Compound	Symmetry	Functional	Cell volume per atom [A^3/atom]
Pd4GeSi	C2/m, monoclinic	PBE	15.2
cobalt palladium fluoride CoPdF4	Cmmm, orthorhombic	PBE	13.2